First-principles data

formula  symmetry  theory  remark  lowest phonon frequency ω_min (imaginary shown as negative) [1/cm]  ω_max [1/cm]  maximum ω_LO(Γ) [1/cm]
Ca2ZnMoN4  Pmn2_1  DFT-r2SCAN  has imaginary modes  -23  900  900